crystal; space group; system; theory; remark; surface energy [J/m2]; experiment
L12 Fe3Ge(111); -; 4.2-Å-thick slab; PBEsol; -; 1.88; -
MgAl5(010); #12; 5.8-Å-thick slab; PBEsol; -; 0.98; -
WGe(001); #198; 7.5-Å-thick slab; r2SCAN; -; 1.80; -
MnP-type NiSi(001); #62; 5.6-Å-thick slab; PBEsol; doubtful: it includes the strain energy of another functional's geometry; 2.09; -
ordered Mg0.6Zn0.4O(100); #12; 17.3-Å-thick slab; PBEsol; -; 2.61; -
ordered PtGe0.5Si0.5(010); #11; 3.7-Å-thick slab; MACE-MPA-0 (machine-learned potential); -; 0.88; -
Mg5ZnO6(100); #12; 12.7-Å-thick slab; LDA+U; doubtful: it includes the strain energy of another functional's geometry; 1.19; -
YTiGe; P4/nmm; (100) surface, 6.0 Å film; PBEsol; -; 1.76; -
Ag2GeS3(010); #36; 10.6-Å-thick slab; PBE; -; 0.20; -
rock salt CaO(110); -; 3.4-Å-thick slab; MACE-MPA-0 (machine-learned potential); -; 1.18; CaO (Fm-3m): mean surface energy 1.31 J/m² (296 K, total surface energy, heat of solution)
CuO; P42/mmc; (101) surface, 7.7 Å film; PBE+U; doubtful: it includes the strain energy of another functional's geometry; 0.87; -
beta-Si3N4; P63/m; (0001) surface, 7.3 Å film; SevenNet-0+D3(BJ) (machine-learned potential); -; 3.04; Si3N4 (phase not stated): mean surface energy 1.8 J/m² (clean powder)